Relaxed structures from a DFT study of TaF5 adsorbed on Si-terminated TaSi2(10-12) precovered with 15.7 F per nm²

They can include metastable forms and reference structures, such as a clean host or a free molecule. Learned potentials proposed many of the starting structures, and made any amorphous part.

A slab (F29Si60Ta28), relaxed in rev-vdW-DF2 with the first 45 atoms held:
117
Lattice="14.3049 0 0 -4.6427 10.6756 0 0 0 25" pbc="T T F"
Si 10.787 1.638 6
Si 6.519 2.264 6.038
Si -0.298 5.197 6
Si 9.74 5.822 6.038
Si 2.923 8.755 6
Si -1.344 9.381 6.038
Si 13.721 0.529 6.488
Si 2.636 4.087 6.488
Si 5.857 7.646 6.488
Ta 8.317 0.564 6.88
Si 4.068 1.101 6.86
Ta 11.538 4.123 6.88
Si 7.289 4.66 6.86
Ta 0.454 7.681 6.88
Si 10.509 8.218 6.86
Ta 0.257 3.004 7.31
Ta 3.478 6.563 7.31
Ta 6.698 10.121 7.31
Ta 1.67 0.107 7.74
Ta 4.891 3.665 7.74
Ta 8.112 7.224 7.74
Si 9.069 3.049 7.759
Si -2.015 6.607 7.759
Si 1.205 10.166 7.759
Si 12.182 1.921 8.132
Si 1.098 5.48 8.132
Si 4.319 9.038 8.132
Si 6.761 2.045 8.581
Si 2.493 2.671 8.62
Si 9.981 5.604 8.581
Si 5.714 6.229 8.62
Si -1.103 9.162 8.581
Si 8.935 9.788 8.62
Si 9.695 0.936 9.069
Si -1.389 4.494 9.069
Si 1.831 8.053 9.069
Si 0.042 1.508 9.442
Si 3.263 5.067 9.442
Si 6.483 8.625 9.442
Ta 4.291 0.971 9.461
Ta 7.512 4.53 9.461
Ta 10.733 8.088 9.461
Ta 10.536 3.411 9.891
Ta -0.548 6.97 9.891
Ta 2.672 10.528 9.891
Ta 11.928 0.516 10.287
Si 5.046 3.449 10.339
Ta 0.847 4.087 10.319
Ta 4.079 7.661 10.325
Si -2.823 10.567 10.347
Si 8.264 7.025 10.355
Si 8.172 2.32 10.691
Si 11.401 5.918 10.737
Si 0.285 9.439 10.679
Si 2.747 2.474 11.185
Si 5.969 6.033 11.163
Si 9.171 9.598 11.185
Si 12.79 3.146 11.318
Si 1.696 6.639 11.28
Si 4.92 10.202 11.263
Si 8.911 4.967 11.597
Si -2.216 8.497 11.608
Si 5.662 1.383 11.682
Ta 0.314 1.385 11.984
Ta 3.563 4.923 11.953
Ta 6.756 8.495 11.953
Si 10.339 1.955 12.075
Si 2.396 9.017 12.084
Si -0.739 5.47 12.159
Ta 3.352 0.226 12.395
Ta 6.585 3.801 12.41
Ta 9.822 7.382 12.434
Ta -0.003 8.012 12.819
Ta 7.895 0.864 12.852
Ta 11.11 4.568 12.916
Si 12.367 0.889 13.025
Si 4.463 8.004 13.05
Si 1.331 4.575 13.164
F 0.906 2.946 13.608
Si 8.809 3.294 13.577
F 4.105 6.392 13.577
F 7.224 10.031 13.62
Si 1.032 10.352 13.628
Si 4.011 3.396 13.969
Si 7.116 7.027 14.023
Si -3.845 10.579 14.023
F 3.505 1.787 14.081
F 6.684 5.397 14.113
F 9.991 8.939 14.054
F 8.758 6.778 14.321
F 5.62 3.067 14.392
F -1.554 7.736 14.411
F -2.222 10.236 14.374
Si 4.028 9.734 14.567
F 11.976 1.487 14.722
F 8.786 2.008 14.687
F 9.444 4.4 14.666
F 0.864 7.191 14.718
Si -2.475 6.356 14.785
Si 12.109 3.266 15.043
Si 1.544 5.735 15.264
F 3.493 3.821 15.442
F 0.322 0.318 15.49
F 6.659 7.474 15.487
F -0.689 3.167 15.554
F 5.207 10.004 15.625
F 2.927 6.371 15.736
F 2.817 9.29 15.74
F -1.397 5.705 15.796
F 10.809 7.005 15.832
F 6.941 1.298 16.312
F -0.01 9.02 16.338
F 11.222 3.234 16.369
Ta 1.108 10.529 16.477
F 0.909 5.271 16.633
F 4.324 0.982 16.782
F 1.84 9.938 18.078

A slab (F29Si60Ta28), relaxed in rev-vdW-DF2 with the first 45 atoms held:
117
Lattice="14.3049 0 0 -4.6427 10.6756 0 0 0 25" pbc="T T F"
Si 10.787 1.638 6
Si 6.519 2.264 6.038
Si -0.298 5.197 6
Si 9.74 5.822 6.038
Si 2.923 8.755 6
Si -1.344 9.381 6.038
Si 13.721 0.529 6.488
Si 2.636 4.087 6.488
Si 5.857 7.646 6.488
Ta 8.317 0.564 6.88
Si 4.068 1.101 6.86
Ta 11.538 4.123 6.88
Si 7.289 4.66 6.86
Ta 0.454 7.681 6.88
Si 10.509 8.218 6.86
Ta 0.257 3.004 7.31
Ta 3.478 6.563 7.31
Ta 6.698 10.121 7.31
Ta 1.67 0.107 7.74
Ta 4.891 3.665 7.74
Ta 8.112 7.224 7.74
Si 9.069 3.049 7.759
Si -2.015 6.607 7.759
Si 1.205 10.166 7.759
Si 12.182 1.921 8.132
Si 1.098 5.48 8.132
Si 4.319 9.038 8.132
Si 6.761 2.045 8.581
Si 2.493 2.671 8.62
Si 9.981 5.604 8.581
Si 5.714 6.229 8.62
Si -1.103 9.162 8.581
Si 8.935 9.788 8.62
Si 9.695 0.936 9.069
Si -1.389 4.494 9.069
Si 1.831 8.053 9.069
Si 0.042 1.508 9.442
Si 3.263 5.067 9.442
Si 6.483 8.625 9.442
Ta 4.291 0.971 9.461
Ta 7.512 4.53 9.461
Ta 10.733 8.088 9.461
Ta 10.536 3.411 9.891
Ta -0.548 6.97 9.891
Ta 2.672 10.528 9.891
Ta 11.921 0.52 10.297
Si 5.031 3.441 10.34
Ta 0.847 4.09 10.31
Ta 4.087 7.674 10.333
Si -2.823 10.559 10.348
Si 8.271 7.009 10.367
Si 8.178 2.343 10.741
Si 11.392 5.915 10.72
Si 0.296 9.444 10.683
Si 2.743 2.468 11.18
Si 5.94 6.027 11.154
Si 9.165 9.584 11.176
Si 12.8 3.126 11.286
Si 1.696 6.655 11.269
Si 4.91 10.25 11.292
Si 8.902 4.902 11.606
Si -2.212 8.479 11.61
Si 5.677 1.378 11.69
Ta 6.733 8.495 11.917
Ta 0.327 1.375 11.983
Ta 3.541 4.916 11.953
Si 10.353 1.962 12.092
Si -0.775 5.469 12.149
Si 2.417 9.045 12.106
Ta 3.358 0.206 12.395
Ta 6.63 3.842 12.418
Ta 9.825 7.347 12.436
Ta 0.009 8.021 12.821
Ta 7.9 0.974 12.914
Ta 11.115 4.518 12.87
Si 12.374 0.791 12.992
Si 1.282 4.591 13.142
Si 4.475 8.021 13.061
Si 6.979 6.327 13.543
F 0.878 2.955 13.593
F 3.979 6.435 13.552
F 7.261 9.928 13.618
Si 1.05 10.374 13.629
Si 3.881 3.392 14
F 9.938 8.917 14.026
Si -3.856 10.549 14.011
F 3.453 1.752 14.065
F 8.583 6.73 14.144
F -1.529 7.655 14.416
F -2.238 10.168 14.355
F 5.441 3.155 14.521
Si 8.088 3.625 14.5
F 9.592 4.374 14.534
Si 4.075 9.779 14.572
F 12.008 1.401 14.689
F 8.723 2.07 14.734
F 0.921 7.21 14.683
Si -2.535 6.326 14.759
Si 12.111 3.188 14.993
F 6.259 6.43 14.995
Si 1.538 5.729 15.25
F 3.198 3.744 15.433
F 0.327 0.285 15.482
F -0.704 3.121 15.561
F 5.263 9.94 15.645
F 10.695 7.04 15.708
F 2.846 9.292 15.729
F 2.921 6.31 15.777
F -1.58 5.642 15.864
F 7.62 3.976 15.98
F 11.171 3.132 16.285
F -0.018 8.985 16.291
F 6.951 1.246 16.364
Ta 1.112 10.478 16.481
F 0.798 5.321 16.582
F 4.333 0.936 16.789
F 1.817 9.841 18.077

A slab (F29Si60Ta28), relaxed in rev-vdW-DF2 with the first 45 atoms held:
117
Lattice="14.3049 0 0 -4.6427 10.6756 0 0 0 25" pbc="T T F"
Si 10.787 1.638 6
Si 6.519 2.264 6.038
Si -0.298 5.197 6
Si 9.74 5.822 6.038
Si 2.923 8.755 6
Si -1.344 9.381 6.038
Si 13.721 0.529 6.488
Si 2.636 4.087 6.488
Si 5.857 7.646 6.488
Ta 8.317 0.564 6.88
Si 4.068 1.101 6.86
Ta 11.538 4.123 6.88
Si 7.289 4.66 6.86
Ta 0.454 7.681 6.88
Si 10.509 8.218 6.86
Ta 0.257 3.004 7.31
Ta 3.478 6.563 7.31
Ta 6.698 10.121 7.31
Ta 1.67 0.107 7.74
Ta 4.891 3.665 7.74
Ta 8.112 7.224 7.74
Si 9.069 3.049 7.759
Si -2.015 6.607 7.759
Si 1.205 10.166 7.759
Si 12.182 1.921 8.132
Si 1.098 5.48 8.132
Si 4.319 9.038 8.132
Si 6.761 2.045 8.581
Si 2.493 2.671 8.62
Si 9.981 5.604 8.581
Si 5.714 6.229 8.62
Si -1.103 9.162 8.581
Si 8.935 9.788 8.62
Si 9.695 0.936 9.069
Si -1.389 4.494 9.069
Si 1.831 8.053 9.069
Si 0.042 1.508 9.442
Si 3.263 5.067 9.442
Si 6.483 8.625 9.442
Ta 4.291 0.971 9.461
Ta 7.512 4.53 9.461
Ta 10.733 8.088 9.461
Ta 10.536 3.411 9.891
Ta -0.548 6.97 9.891
Ta 2.672 10.528 9.891
Ta 11.919 0.506 10.28
Si 5.028 3.447 10.347
Ta 0.845 4.086 10.304
Ta 4.089 7.666 10.334
Si -2.828 10.556 10.348
Si 8.271 7.005 10.372
Si 8.184 2.349 10.737
Si 0.297 9.455 10.662
Si 11.374 5.905 10.762
Si 2.74 2.471 11.18
Si 5.924 6.013 11.171
Si 1.701 6.645 11.237
Si 9.175 9.58 11.178
Si 12.803 3.104 11.256
Si 4.905 10.235 11.277
Si 8.937 4.916 11.634
Si -2.227 8.478 11.63
Si 5.685 1.377 11.686
Ta 6.726 8.483 11.921
Ta 0.327 1.382 11.974
Ta 3.519 4.913 11.969
Si 10.362 1.948 12.09
Si -0.788 5.455 12.117
Si 2.42 9.052 12.088
Ta 3.361 0.204 12.39
Ta 6.644 3.843 12.421
Ta 9.813 7.371 12.488
Ta 0.038 8.042 12.766
Si 12.376 0.738 12.931
Ta 7.913 0.981 12.904
Ta 11.146 4.399 12.896
Si 1.25 4.576 13.141
Si 4.448 7.99 13.071
Si 7.026 6.355 13.539
F 0.818 2.957 13.605
F 3.892 6.445 13.635
F 7.224 9.9 13.588
Si 1.062 10.383 13.627
Si 3.881 3.382 14.01
Si -3.878 10.645 14.044
F 3.463 1.73 14.056
F 9.727 9.112 14.127
F 8.587 6.698 14.257
F -2.283 10.12 14.332
F 5.472 3.148 14.457
Si 8.117 3.642 14.496
F 9.643 4.361 14.547
Si -2.858 7.072 14.534
F 1.186 7.306 14.498
F -1.295 7.713 14.498
Si 4.113 9.792 14.553
F 8.714 2.074 14.742
F 12.079 1.259 14.766
Si 12.066 2.981 14.997
F 11.894 5.538 14.954
F 6.222 6.415 14.955
Si 1.239 5.779 15.221
F 0.446 0.509 15.512
F 3.267 3.691 15.463
F -0.783 3.17 15.636
F 5.324 9.945 15.602
F 2.911 9.344 15.755
F -3.32 7.643 15.949
F 7.648 4.014 15.97
F 2.504 6.031 16.144
F -0.01 5.771 16.196
F 6.85 1.328 16.319
F 11.098 2.985 16.272
F 0.207 8.84 16.36
Ta 1.141 10.467 16.488
F 4.247 0.771 16.764
F 1.914 9.989 18.109

A slab (F29Si60Ta28), relaxed in rev-vdW-DF2 with the first 45 atoms held:
117
Lattice="14.3049 0 0 -4.6427 10.6756 0 0 0 25" pbc="T T F"
Si 10.787 1.638 6
Si 6.519 2.264 6.038
Si -0.298 5.197 6
Si 9.74 5.822 6.038
Si 2.923 8.755 6
Si -1.344 9.381 6.038
Si 13.721 0.529 6.488
Si 2.636 4.087 6.488
Si 5.857 7.646 6.488
Ta 8.317 0.564 6.88
Si 4.068 1.101 6.86
Ta 11.538 4.123 6.88
Si 7.289 4.66 6.86
Ta 0.454 7.681 6.88
Si 10.509 8.218 6.86
Ta 0.257 3.004 7.31
Ta 3.478 6.563 7.31
Ta 6.698 10.121 7.31
Ta 1.67 0.107 7.74
Ta 4.891 3.665 7.74
Ta 8.112 7.224 7.74
Si 9.069 3.049 7.759
Si -2.015 6.607 7.759
Si 1.205 10.166 7.759
Si 12.182 1.921 8.132
Si 1.098 5.48 8.132
Si 4.319 9.038 8.132
Si 6.761 2.045 8.581
Si 2.493 2.671 8.62
Si 9.981 5.604 8.581
Si 5.714 6.229 8.62
Si -1.103 9.162 8.581
Si 8.935 9.788 8.62
Si 9.695 0.936 9.069
Si -1.389 4.494 9.069
Si 1.831 8.053 9.069
Si 0.042 1.508 9.442
Si 3.263 5.067 9.442
Si 6.483 8.625 9.442
Ta 4.291 0.971 9.461
Ta 7.512 4.53 9.461
Ta 10.733 8.088 9.461
Ta 10.536 3.411 9.891
Ta -0.548 6.97 9.891
Ta 2.672 10.528 9.891
Ta 11.93 0.544 10.331
Ta 0.85 4.089 10.305
Ta 4.075 7.665 10.325
Si -2.819 10.566 10.346
Si 5.048 3.451 10.361
Si 8.271 6.987 10.373
Si 11.381 5.903 10.731
Si 0.294 9.439 10.686
Si 8.19 2.353 10.762
Si 2.729 2.451 11.178
Si 5.958 6.008 11.162
Si 9.206 9.55 11.158
Si 12.789 3.083 11.268
Si 1.692 6.651 11.279
Si 4.935 10.248 11.318
Si 8.87 4.908 11.632
Si -2.208 8.475 11.602
Si 5.67 1.387 11.686
Ta 0.307 1.329 12.001
Ta 3.528 4.909 11.95
Ta 6.761 8.509 11.953
Si 10.353 1.96 12.06
Si -0.781 5.444 12.133
Si 2.415 9.027 12.085
Ta 3.346 0.202 12.401
Ta 9.837 7.342 12.438
Ta 6.591 3.809 12.495
Ta 0.001 8.006 12.832
Si 12.459 0.064 12.939
Ta 7.897 0.912 12.887
Ta 11.111 4.457 12.854
Si 1.27 4.586 13.15
Si 4.477 8.014 13.053
F 4.075 6.399 13.541
F 0.864 2.935 13.569
Si 1.048 10.361 13.611
Si 3.858 3.385 13.985
Si -3.836 10.499 14.036
F 3.433 1.754 14.072
F 6.565 5.556 14.113
Si 7.129 7.168 14.07
F 10.098 8.824 14.075
F 8.752 6.729 14.307
F -1.571 7.605 14.365
F -2.187 10.176 14.367
F 5.444 3.134 14.468
Si 8.181 3.452 14.538
F 9.595 4.334 14.541
F 11.814 1.151 14.564
Si 4.029 9.735 14.572
Si -2.399 6.145 14.733
F 0.868 7.175 14.721
F 8.844 1.94 14.751
Si 12.004 2.861 14.848
Si 1.532 5.702 15.269
F -0.809 2.81 15.422
F 3.242 3.754 15.441
F 0.366 0.206 15.519
F 6.754 7.574 15.565
F -1.235 5.527 15.657
F 2.933 6.335 15.695
F 2.791 9.254 15.73
F 5.189 9.958 15.66
F 10.892 6.722 15.83
F 7.664 3.84 15.99
F 11.095 2.924 16.171
F 6.952 1.213 16.327
F -0.07 8.999 16.266
Ta 1.087 10.467 16.47
F 0.962 5.237 16.666
F 4.333 0.957 16.772
F 1.768 9.837 18.076

A slab (F29Si60Ta28), relaxed in rev-vdW-DF2 with the first 45 atoms held:
117
Lattice="14.3049 0 0 -4.6427 10.6756 0 0 0 25" pbc="T T F"
Si 10.787 1.638 6
Si 6.519 2.264 6.038
Si -0.298 5.197 6
Si 9.74 5.822 6.038
Si 2.923 8.755 6
Si -1.344 9.381 6.038
Si 13.721 0.529 6.488
Si 2.636 4.087 6.488
Si 5.857 7.646 6.488
Ta 8.317 0.564 6.88
Si 4.068 1.101 6.86
Ta 11.538 4.123 6.88
Si 7.289 4.66 6.86
Ta 0.454 7.681 6.88
Si 10.509 8.218 6.86
Ta 0.257 3.004 7.31
Ta 3.478 6.563 7.31
Ta 6.698 10.121 7.31
Ta 1.67 0.107 7.74
Ta 4.891 3.665 7.74
Ta 8.112 7.224 7.74
Si 9.069 3.049 7.759
Si -2.015 6.607 7.759
Si 1.205 10.166 7.759
Si 12.182 1.921 8.132
Si 1.098 5.48 8.132
Si 4.319 9.038 8.132
Si 6.761 2.045 8.581
Si 2.493 2.671 8.62
Si 9.981 5.604 8.581
Si 5.714 6.229 8.62
Si -1.103 9.162 8.581
Si 8.935 9.788 8.62
Si 9.695 0.936 9.069
Si -1.389 4.494 9.069
Si 1.831 8.053 9.069
Si 0.042 1.508 9.442
Si 3.263 5.067 9.442
Si 6.483 8.625 9.442
Ta 4.291 0.971 9.461
Ta 7.512 4.53 9.461
Ta 10.733 8.088 9.461
Ta 10.536 3.411 9.891
Ta -0.548 6.97 9.891
Ta 2.672 10.528 9.891
Ta 11.926 0.511 10.281
Si 5.011 3.444 10.347
Ta 0.851 4.092 10.299
Si 8.282 7.018 10.348
Ta 4.09 7.635 10.306
Si -2.816 10.567 10.361
Si 8.182 2.346 10.727
Si 11.346 5.887 10.721
Si 0.299 9.456 10.68
Si 2.747 2.487 11.222
Si 5.966 6.043 11.173
Si 1.729 6.644 11.183
Si 9.189 9.617 11.199
Si 12.805 3.075 11.259
Si 4.931 10.235 11.254
Si 8.923 4.936 11.611
Si -2.236 8.489 11.643
Si 5.692 1.36 11.674
Ta 6.784 8.515 11.918
Ta 0.345 1.386 11.985
Ta 3.545 4.963 12.024
Si 10.351 1.877 12.079
Si -0.876 5.445 12.095
Si 2.478 8.982 12.072
Ta 3.401 0.205 12.401
Ta 6.625 3.817 12.359
Ta 9.774 7.366 12.419
Ta 11.124 4.379 12.846
Ta 0.071 7.985 12.768
Ta 7.909 0.987 12.896
Si 1.15 4.537 12.944
Si 12.394 0.872 13.019
Si 4.531 8.065 13.005
Si 7.096 6.358 13.51
F 4 6.494 13.534
F 0.811 2.976 13.607
F 7.259 10.001 13.595
Si 1.093 10.212 13.658
F 3.855 1.754 14.032
F 9.945 8.985 14.139
Si -3.832 10.584 14.055
Si 4.906 3.108 14.204
Si -2.684 6.514 14.191
F 8.661 6.609 14.23
F 3.628 4.167 14.281
F 9.568 4.114 14.448
F -1.405 7.629 14.406
F -2.187 10.236 14.352
Si 7.941 3.629 14.513
Si 4.088 9.813 14.589
F 12.121 1.467 14.725
Si 1.174 6.481 14.66
F 8.276 2.001 14.893
F 6.265 6.433 14.896
Si 12.128 3.264 15.052
F 5.611 0.043 15.196
F 0.418 0.427 15.508
F 5.416 10.101 15.549
F 2.492 6.429 15.552
F 5.239 2.879 15.746
F -0.709 3.33 15.661
F 0.068 5.904 15.683
F 11.139 6.574 15.72
F 3.108 9.145 15.678
F 7.648 4.184 15.973
F 7.685 8.731 16.159
F 11.162 3.192 16.315
F 5.41 7.893 17.159
F 11.984 0.369 17.296
Ta 6.537 9.355 17.535
F 5.047 10.245 18.256
F 7.404 8.758 19.047

A slab (F29Si60Ta28), relaxed in rev-vdW-DF2 with the first 45 atoms held:
117
Lattice="14.3049 0 0 -4.6427 10.6756 0 0 0 25" pbc="T T F"
Si 10.787 1.638 6
Si 6.519 2.264 6.038
Si -0.298 5.197 6
Si 9.74 5.822 6.038
Si 2.923 8.755 6
Si -1.344 9.381 6.038
Si 13.721 0.529 6.488
Si 2.636 4.087 6.488
Si 5.857 7.646 6.488
Ta 8.317 0.564 6.88
Si 4.068 1.101 6.86
Ta 11.538 4.123 6.88
Si 7.289 4.66 6.86
Ta 0.454 7.681 6.88
Si 10.509 8.218 6.86
Ta 0.257 3.004 7.31
Ta 3.478 6.563 7.31
Ta 6.698 10.121 7.31
Ta 1.67 0.107 7.74
Ta 4.891 3.665 7.74
Ta 8.112 7.224 7.74
Si 9.069 3.049 7.759
Si -2.015 6.607 7.759
Si 1.205 10.166 7.759
Si 12.182 1.921 8.132
Si 1.098 5.48 8.132
Si 4.319 9.038 8.132
Si 6.761 2.045 8.581
Si 2.493 2.671 8.62
Si 9.982 5.604 8.581
Si 5.714 6.229 8.62
Si -1.103 9.162 8.581
Si 8.935 9.788 8.62
Si 9.695 0.936 9.069
Si -1.389 4.494 9.069
Si 1.831 8.053 9.069
Si 0.042 1.508 9.442
Si 3.263 5.067 9.442
Si 6.483 8.625 9.442
Ta 4.291 0.971 9.461
Ta 7.512 4.53 9.461
Ta 10.733 8.088 9.461
Ta 10.536 3.411 9.891
Ta -0.548 6.97 9.891
Ta 2.672 10.528 9.891
Ta 11.925 0.514 10.282
Si 5.025 3.44 10.342
Ta 0.847 4.08 10.284
Ta 4.095 7.657 10.31
Si 8.28 7.02 10.351
Si -2.825 10.554 10.352
Si 8.177 2.355 10.731
Si 11.349 5.888 10.724
Si 0.295 9.458 10.697
Si 2.751 2.477 11.192
Si 5.951 6.037 11.176
Si 1.739 6.665 11.188
Si 9.183 9.614 11.194
Si 12.806 3.075 11.25
Si 4.924 10.236 11.256
Si 8.918 4.929 11.618
Si 5.679 1.375 11.691
Si -2.226 8.48 11.656
Ta 6.775 8.519 11.922
Ta 0.343 1.383 11.978
Ta 3.549 4.93 11.982
Si 10.348 1.888 12.074
Si -0.85 5.438 12.105
Si 2.474 9.011 12.103
Ta 3.336 0.221 12.399
Ta 6.637 3.848 12.393
Ta 9.77 7.367 12.421
Ta 11.134 4.374 12.844
Ta 0.085 7.977 12.788
Ta 7.915 0.984 12.887
Si 1.215 4.515 12.902
Si 12.39 0.883 13.014
Si 4.518 8.025 13.024
Si 7.125 6.398 13.499
F 0.801 2.984 13.604
F 3.997 6.453 13.552
F 7.246 10.02 13.597
Si 1.009 10.271 13.62
Si -3.859 10.567 14.043
F 3.445 1.793 14.094
Si 3.898 3.424 14.065
F 9.876 8.985 14.134
Si -2.703 6.519 14.177
F 8.674 6.611 14.252
F -2.234 10.152 14.34
F -1.387 7.582 14.421
F 5.493 3.148 14.472
Si 8.039 3.635 14.523
F 9.631 4.157 14.518
Si 4.083 9.804 14.566
F 12.164 1.486 14.734
Si 1.207 6.693 14.808
F 8.348 1.996 14.867
F 6.271 6.362 14.876
Si 12.171 3.279 15.044
F 5.639 0.26 15.105
F 0.411 0.43 15.495
F 3.296 3.859 15.477
F 5.405 10.091 15.542
F -0.665 3.394 15.646
F 2.574 6.599 15.604
F 11.117 6.574 15.709
F 3.053 9.248 15.676
F 0.178 6.005 15.825
F 7.618 4.105 15.981
F 7.643 8.676 16.136
F 11.224 3.206 16.323
F 5.337 7.872 17.093
F 11.962 0.311 17.292
Ta 6.49 9.307 17.505
F 5.014 10.204 18.25
F 7.339 8.67 19.011

A slab (F24Si60Ta27), relaxed in rev-vdW-DF2 with the first 45 atoms held:
111
Lattice="14.3049 0 0 -4.6427 10.6756 0 0 0 25" pbc="T T F"
Si 10.787 1.638 6
Si 6.519 2.264 6.038
Si -0.298 5.197 6
Si 9.74 5.822 6.038
Si 2.923 8.755 6
Si -1.344 9.381 6.038
Si 13.721 0.529 6.488
Si 2.636 4.087 6.488
Si 5.857 7.646 6.488
Ta 8.317 0.564 6.88
Si 4.068 1.101 6.86
Ta 11.538 4.123 6.88
Si 7.289 4.66 6.86
Ta 0.454 7.681 6.88
Si 10.509 8.218 6.86
Ta 0.257 3.004 7.31
Ta 3.478 6.563 7.31
Ta 6.698 10.121 7.31
Ta 1.67 0.107 7.74
Ta 4.891 3.665 7.74
Ta 8.112 7.224 7.74
Si 9.069 3.049 7.759
Si -2.015 6.607 7.759
Si 1.205 10.166 7.759
Si 12.182 1.921 8.132
Si 1.098 5.48 8.132
Si 4.319 9.038 8.132
Si 6.761 2.045 8.581
Si 2.493 2.671 8.62
Si 9.981 5.604 8.581
Si 5.714 6.229 8.62
Si -1.103 9.162 8.581
Si 8.935 9.788 8.62
Si 9.695 0.936 9.069
Si -1.389 4.494 9.069
Si 1.831 8.053 9.069
Si 0.042 1.508 9.442
Si 3.263 5.067 9.442
Si 6.483 8.625 9.442
Ta 4.291 0.971 9.461
Ta 7.512 4.53 9.461
Ta 10.733 8.088 9.461
Ta 10.536 3.411 9.891
Ta -0.548 6.97 9.891
Ta 2.672 10.528 9.891
Ta 11.915 0.51 10.293
Si 5.026 3.446 10.346
Ta 0.845 4.088 10.309
Ta 4.085 7.657 10.331
Si 8.273 7.002 10.374
Si -2.824 10.556 10.358
Si 8.18 2.34 10.723
Si 0.302 9.462 10.668
Si 11.372 5.899 10.765
Si 2.74 2.46 11.185
Si 5.93 6.002 11.172
Si 9.176 9.582 11.181
Si 12.797 3.116 11.266
Si 1.69 6.652 11.259
Si 4.898 10.239 11.284
Si 8.936 4.915 11.641
Si -2.219 8.467 11.631
Si 5.663 1.375 11.681
Ta 6.728 8.488 11.93
Ta 0.322 1.39 11.977
Ta 3.509 4.901 11.969
Si 10.34 1.973 12.12
Si -0.795 5.482 12.132
Si 2.432 9.058 12.063
Ta 3.375 0.194 12.42
Ta 6.644 3.838 12.425
Ta 9.814 7.371 12.494
Ta 0.048 8.08 12.806
Si 12.37 0.763 12.938
Ta 7.893 0.978 12.898
Ta 11.144 4.405 12.914
Si 4.433 7.872 12.974
Si 1.24 4.61 13.151
Si 7.051 6.341 13.539
F 0.811 2.987 13.614
F 7.228 9.913 13.61
Si 1.131 10.412 13.612
F 3.895 6.407 13.679
Si 3.858 3.369 14.021
Si -3.897 10.651 14.047
F 3.481 1.708 14.079
F 9.711 9.116 14.128
Si 4.359 9.795 14.222
F 8.61 6.672 14.268
F -2.301 10.12 14.331
F 5.44 3.193 14.501
Si 8.072 3.598 14.535
Si -2.862 7.091 14.55
F -1.293 7.738 14.547
F 9.615 4.283 14.563
F 1.168 7.386 14.597
F 12.072 1.271 14.783
F 8.556 2.016 14.875
F 6.238 6.443 14.949
Si 12.072 2.996 15.019
F 11.871 5.554 14.979
Si 1.247 5.817 15.24
F 0.429 0.506 15.518
F 3.195 3.673 15.455
F 5.167 9.754 15.611
F -0.776 3.179 15.656
F 7.593 4.026 15.994
F 10.967 7.663 15.961
F 0.004 5.789 16.227
F 2.521 6.039 16.157
F 11.108 2.992 16.297
